Simulation summary

| Crystal | Space group | System | Theory | Work function φ [eV] |
|---|---|---|---|---|
| MnPtCuAl | F$\bar{4}$3m | (110) slab, 4.2 Å thick | HSE06 | 4.33 |
| MgScPtAu | F$\bar{4}$3m | (110) slab, 9.2 Å thick | r2SCAN+SOC | 3.94 |